crystal, symmetry, functional, remark, mixing energy relative to NbMo₆ and NbW₆ in the R3̄m structure [meV atom⁻¹]
NbMoW₅, Cm, optB88-vdW, doubtful: it includes the strain energy of another functional's geometry, -3.730